Simulation summary

We ran SOGGA on cadmium at the zinc position in YCuZn (P31m, No. 157) (1 in 9) and found that its DOS within ~0.4 eV of EF is 0.706 states/eV per atom.
When cobalt at the nickel position in Ni2GaSi (P4/mmm, No. 123) (1 in 16) is calculated with hybrid DFT (HSE06), the DOS within ~0.4 eV of EF is 0.202 states/eV per atom.
We ran DFT (PBEsol) on the neutral scandium vacancy in ScTi2VO6 (R3, No. 146) (40-atom cell) and found that its DOS within ~0.4 eV of EF is 0.476 states/eV per atom, its spin polarisation near the Fermi level is 14.80 %, its net spin magnetisation per cell is 10.94 μB and its largest local magnetic moment (spin contribution) is 1.786 μB.
We ran hybrid DFT (HSE06) on InAg8Te6 (P1, No. 1) (middle pair) and found that its DOS within ~0.4 eV of EF is 0.252 states/eV per atom.